DFT results

PaMnYO6 (P312, #149) by r²SCAN+U => formation energy -3.17 eV/atom
GaKAs2O7 (P-1, #2) by r²SCAN => formation energy -1.68 eV/atom
C26H18N4 (P-1, #2) by r²SCAN+rVV10 => formation energy 0.05 eV/atom
BiFe6Y12 (Im-3, #204) by r²SCAN => formation energy -0.04 eV/atom
Ca2Ag4Ga3Sn (P-4m2) by r²SCAN => formation energy -0.28 eV/atom
SrGeOsO6 (C2, #5) by r²SCAN => formation energy -1.88 eV/atom
nitrochlorobenzene (P-1, #2) by r²SCAN+rVV10 => formation energy -0.31 eV/atom
SnPbK2Sb2 (P3m1, #156) by r²SCAN+rVV10 => formation energy -0.33 eV/atom
OsZrAs (P-62m, #189) by r²SCAN => formation energy -0.72 eV/atom
PdLa2RaO5 (P4/mbm, #127) by r²SCAN => formation energy -2.87 eV/atom
AlGaAu2Ba (P4/nmm, #129) by r²SCAN => formation energy -0.63 eV/atom
Au3Ni (P4/mmm, #123) by r²SCAN => formation energy 0.05 eV/atom
Sr2IrCu3Sn4 (P-4m2) by r²SCAN => formation energy -0.37 eV/atom
Pd8Ti2P (Immm, #71) by r²SCAN => formation energy -0.59 eV/atom
AlZn2PdLa (Imm2, #44) by r²SCAN => formation energy -0.58 eV/atom
RuHf8Te6 (Pmmn, #59) by r²SCAN => formation energy -0.75 eV/atom
TaTi8 (I4/mmm, #139) by r²SCAN => formation energy 0.10 eV/atom
NiNSe (P2_1/c, #14) by r²SCAN+rVV10 => formation energy -0.12 eV/atom
LiMn2Cl6 (P1) by r²SCAN+U => formation energy -1.53 eV/atom
Bi4Nb5 (I4/m, #87) by r²SCAN => formation energy -0.04 eV/atom
Pt4Ni4Fe (I4/mmm, #139) by r²SCAN => formation energy -0.20 eV/atom
GaMn6YGe5 (P-6m2, #187) by r²SCAN => formation energy -0.29 eV/atom
Al4HfSc (F-43m, #216) by r²SCAN => formation energy -0.52 eV/atom
MoHfPaO6 (P-31c, #163) by r²SCAN+U => formation energy -3.21 eV/atom
BiGa6In12 (P-1, #2) by r²SCAN => formation energy 0.04 eV/atom
FrLi2P (Pmmn) by r²SCAN+rVV10 => formation energy -0.63 eV/atom
AlMg2 (Cmcm, #63) by r²SCAN => formation energy 0.03 eV/atom
Hf3Cu4Si6 (I4/mmm) by r²SCAN => formation energy -0.46 eV/atom
Ta4GeC2P (P-6m2, #187) by r²SCAN => formation energy -0.69 eV/atom
CsSr2IO6 (R3) by r²SCAN => formation energy -1.82 eV/atom
CaYCr2O8 (F222) by r²SCAN+U => formation energy -2.60 eV/atom
Cu11Y3 (Immm, #71) by r²SCAN => formation energy -0.18 eV/atom